First-principles data

| formula | symmetry | theory | result | experiment |
|---|---|---|---|---|
| Ba4Lu3HO7I2 | Cmcm | r²SCAN | magnetic moment 0.00 μB/atom | - |
| Rb2Hf3Te7 | P63/m, No. 176 | r²SCAN+rVV10 | bulk modulus 24 GPa | - |
| TiO2 | P21/c, No. 14 | HSE06 | calculated least direct gap 3.92 eV | TiO2 (anatase, I41/amd): smallest direct gap 3.5 eV |
| Cs2CuSbSe4(100) | I-4, No. 82 | r²SCAN | surface energy 0.18 J/m2 | - |
| Zr15GeO32 | I-42m, No. 121 | r²SCAN | density 6.03 g/cm³; energy above competing phases 32 meV/atom; cohesive energy 7.35 eV/atom | - |
| CoNi3GaGe3 | Pmn21 | r²SCAN | volume 13.2 Å³/atom | - |
| BaThCuZnSi2 | P3m1, No. 156 | PBEsol | density 6.82 g/cm³; energy above competing phases 51 meV/atom; states at Fermi level 0.80 per eV per atom | - |
| CaCu2O4 | P42/mmc, No. 131 | HSE06 | calculated band gap 2.07 eV | - |